Simulation summary

LAK on r²SCAN geometries predicts that an O atom (of a hydroxyl; neighbours In at 2.20 Å (which has 4 O), In at 2.38 Å (6 O), In at 2.50 Å (5 O); H at 0.982 Å; 0.98 Å from the defect) at interstitial H (charge -1; as a hydroxyl; nearest metals Ga at 2.4 Å, In at 2.6 Å, In at 2.8 Å, Ga at 2.8 Å and In at 2.8 Å) in reduced-density amorphous InGaZnO₄ (ρ = 5.53 g cm⁻³) (remark: such values missed their lab check; a learned potential made the glass; the structure isn't a minimum in HSE06; metals trap two of the electrons, and in HSE06 such forms are almost never as stable as charge +1; includes a lasting rearrangement of the glass) has a quadrupole coupling C_Q of ¹⁷O of -5.25 MHz and a field-gradient asymmetry η of 0.59.